## orthorhombic Ca<sub>4</sub>N<sub>2</sub>S (Cmcm, No. 63)
HSE06 results
computed smallest direct gap: 2.06 eV

## orthorhombic Al<sub>2</sub>La<sub>2</sub>SrO<sub>7</sub> (Cmmm, No. 65)
HSE06 results
computed smallest direct gap: 4.75 eV
crystal density: 6.21 g/cm³
energy relative to competing phases: 6 meV per atom